Simulation summary

hexagonal Mg2Y (P6/mmm, #191)
functional: PBEsol
ΘD (elastic): 320.2 K

orthorhombic GaAl2B2N5 (Imm2, #44)
functional: PET-OMAD-S (machine-learned potential)
ΘD (elastic): 980.0 K

Hf2Ti3VIn2C2 (Fmmm)
functional: SevenNet-0 (machine-learned potential)
ΘD (elastic): 322.7 K

tetragonal CsMg4Sb3 (P4/mmm, #123)
functional: PBEsol
ΘD (elastic): 206.7 K

V5Pt (Cmmm)
functional: PBEsol
ΘD (elastic): 411.6 K

TiNb2B4 (Immm)
functional: PBEsol
ΘD (elastic): 897.4 K

monoclinic K4H2ClBr (P2/m, #10)
functional: PBEsol+D3
ΘD (elastic): 219.8 K

rhombohedral AgIn2BiI6 (R3, #146)
functional: PBEsol
ΘD (elastic): 82.92 K

RbLiCdS2 (I-4m2)
functional: PBEsol
ΘD (elastic): 225.7 K

monoclinic HfTiO4 (P2/c, #13)
functional: PBEsol
ΘD (elastic): 406.2 K

tetragonal NaK2I3 (I4/mmm, #139)
functional: LDA
ΘD (elastic): 149.3 K

orthorhombic Nb5Pb (Cmmm, #65)
functional: HSE06
ΘD (elastic): 308.3 K

ScInPbCl6 (P312)
functional: LDA
remark: doubtful: it relaxed to a cell whose proportions differ from the given one's by over 8%
ΘD (elastic): 130.1 K

tetragonal ScSi2TaO8 (I-4, #82)
functional: PBEsol
ΘD (elastic): 669.4 K

Al6AsSb5 (Pmm2)
functional: PET-MAD-S 1.6 (machine-learned potential)
ΘD (elastic): 287.8 K

orthorhombic TiVSi2 (Pmc21, #26)
functional: PBEsol
ΘD (elastic): 645.7 K